Crystal & Space group & Functional & Calculated widest gap near the Fermi level [eV] & Calculated gap between filled and empty levels [eV] \\
\hline
Al4P2AsSb & P-42m & RPBE+D3 & 0.650 & 0.650 \\